Within PBEsol, Mg5ZnO6 in P31m is found to have a hole mass (harmonic mean over directions) of 1.007 m_e.